First-principles data

formula  space group  system  method  remark  result
Mn3PtCu2Sb3  P3m1  -  DFT-r2SCAN  -  density of electronic states g(E) within roughly 0.2 eV on either side of the Fermi level 0.271 states/eV per atom; DOS spin polarization near EF 14.32 %; maximum local spin moment 4.158 Bohr magnetons
ordered Nb0.5Ta0.5Al3  #12  -  SCAN  -  density of electronic states g(E) within roughly 0.2 eV on either side of the Fermi level 0.115 states/eV per atom
CoHgO2  #160  -  DFT (LDA)  not the ground state  density of electronic states g(E) within roughly 0.2 eV on either side of the Fermi level 0.685 states/eV per atom; Fermi-surface average of vF 1.792 10⁵ m/s; DOS spin polarization near EF -12.11 %; maximum local spin moment 0.328 Bohr magnetons
ruthenium dioxide  #141  -  DFT-r2SCAN  -  density of electronic states g(E) within roughly 0.2 eV on either side of the Fermi level 0.590 states/eV per atom; energy relative to the Pa-3 phase 161.3 meV/atom
MoHfN  #119  -  DFT-r2SCAN  -  density of electronic states g(E) within roughly 0.2 eV on either side of the Fermi level 0.463 states/eV per atom
WHfS2Te2  P-6m2  +0.5% biaxial strain in the (0001) plane  DFT (LDA)  -  density of electronic states g(E) within roughly 0.2 eV on either side of the Fermi level 0.408 states/eV per atom
TaSbS5  #107  -  LAK  -  density of electronic states g(E) within roughly 0.2 eV on either side of the Fermi level 0.429 states/eV per atom
Ni2PtCo2  #160  (0001) in-plane biaxial strain of +1.2%  DFT-PBEsol  -  density of electronic states g(E) within roughly 0.2 eV on either side of the Fermi level 1.242 states/eV per atom; DOS spin polarization near EF -73.31 %; maximum local spin moment 1.768 Bohr magnetons; mean in-plane stress (negative in compression) 5.713 GPa
AsVSe4  #187  -  DFT (LDA)  -  density of electronic states g(E) within roughly 0.2 eV on either side of the Fermi level 0.487 states/eV per atom; DOS spin polarization near EF -18.81 %; maximum local spin moment 0.778 Bohr magnetons
Sn2Cr3Mo3  #155  -  DFT-PBE  -  density of electronic states g(E) within roughly 0.2 eV on either side of the Fermi level 0.809 states/eV per atom
ordered Si0.5Ge0.5  #194  -  DFT-PBEsol  -  density of electronic states g(E) within roughly 0.2 eV on either side of the Fermi level 0.366 states/eV per atom; energy relative to the Imm2 phase 267.3 meV/atom; VRH shear modulus G 26.67 GPa; modulus of elasticity (Hill average) 71.38 GPa
ThGeSe  I4/mmm  -1.2% uniaxial strain along [100]  DFT-r2SCAN  -  density of electronic states g(E) within roughly 0.2 eV on either side of the Fermi level 0.147 states/eV per atom; strain energy Es 1.519 meV/atom; applied uniaxial stress (σ > 0 for tension) -1.647 GPa